Calculated properties

[r²SCAN+rVV10] polar orthorhombic HfO2 (space group 29) with a cation-site Ce fraction of 9.38%, zero stress, single Hf29Ce3O64 SQS, single domain, axis 1 ∥ long axis, axis 3 ∥ P (fluorite reference) (remark: not checked against measurements): piezoelectric constant e33 = -1.55 C/m², piezoelectric constant e31 = -1.52 C/m², piezoelectric constant e32 = -1.40 C/m², piezoelectric constant e15 = -0.19 C/m², piezoelectric constant e24 = 0.65 C/m²
[r²SCAN+rVV10] polar orthorhombic (Pca21) ZrO2 with Mg on 3.12% of the cation sites and compensating vacancies on 1.56% of the O sites, single-domain (001) epitaxial film at 0% in-plane biaxial strain, single Zr31MgO63 SQS, 1 ∥ long axis, 3 ∥ polarization defined relative to the fluorite phase (remark: not checked against measurements): piezoelectric constant e33 = -1.47 C/m², piezoelectric constant e31 = -1.48 C/m², piezoelectric constant e32 = -1.83 C/m², piezoelectric constant e15 = -0.24 C/m², piezoelectric constant e24 = 0.71 C/m²
[hybrid DFT (HSE06)] polar orthorhombic (Pca21) HfO2 with Y on 6.25% of the cation sites and compensating vacancies on 1.56% of the O sites, stress-free, one quasi-random Hf30Y2O63 cell, single domain, axis 1 the long one and 3 along the polarization as counted from fluorite (remark: not checked against measurements): piezoelectric constant e33 = -1.20 C/m², piezoelectric constant e31 = -1.62 C/m², piezoelectric constant e32 = -1.33 C/m², piezoelectric constant e15 = -0.27 C/m², piezoelectric constant e24 = 0.51 C/m²
[DFT (LDA)] wurtzite Al0.75Sc0.25N doped with 12.5% Y on the cation sites, no applied stress, one SQS realization with cell contents Al30Sc12Y6N48, uniformly poled (one domain) (remark: not checked against measurements): piezoelectric constant e33 = 2.87 C/m², piezoelectric constant e31 = -0.83 C/m², piezoelectric constant e15 = -0.30 C/m², piezoelectric constant e31,f of a clamped film = -2.86 C/m²